First-principles data

With HISS, we obtain for an N vacancy with added F near the interface of Al2O3 on Al0.25Ga0.75N(0001) (4.0 Å into the Al0.25Ga0.75N from interface 1, the Ga face, (0001), of Al0.25Ga0.75N against Al2O3) (remark: one site in one model; a metastable level in HSE06; the same calculation in HSE06 missed its lab check) a thermodynamic charge transition level ε(+2/+1) referenced to the Al<sub>0.25</sub>Ga<sub>0.75</sub>N valence band maximum of 3.29 eV and a thermodynamic charge transition level ε(+1/0) referenced to the Al<sub>0.25</sub>Ga<sub>0.75</sub>N valence band maximum of 2.68 eV.

With HISS, we obtain for an Si atom on the Ga site of a Ga dangling bond backed by three N, near the interface of Si<sub>3</sub>N<sub>4</sub> on the polar faces of Al<sub>0.25</sub>Ga<sub>0.75</sub>N (0.6 Å into the Al0.25Ga0.75N from interface 1, the metal face, (0001), of Al0.25Ga0.75N against Si3N4) (remark: one site in one model; the defect moves or rebonds away from this site; the same calculation in HSE06 missed its lab check) a thermodynamic charge transition level ε(+2/+1) referenced to the Al<sub>0.25</sub>Ga<sub>0.75</sub>N valence band maximum of 2.81 eV.

With HSE, we obtain for a nitrogen dangling bond with two Ga neighbours and one Al neighbour plus an added F atom, near the interface of SiO<sub>2</sub> grown on the polar faces of Al<sub>0.25</sub>Ga<sub>0.75</sub>N (1.1 Å into the Al0.25Ga0.75N from interface 2, the N face, (000-1), of Al0.25Ga0.75N against SiO2) (remark: one site in one model; a lower structure may be missing; the passivant doesn't stay bonded at the defect; the defect moves or rebonds away from this site; this method missed its lab check) a thermodynamic charge transition level ε(0/-1) referenced to the Al<sub>0.25</sub>Ga<sub>0.75</sub>N valence band maximum of 2.15 eV and a thermodynamic charge transition level ε(-1/-2) referenced to the Al<sub>0.25</sub>Ga<sub>0.75</sub>N valence band maximum of 2.37 eV.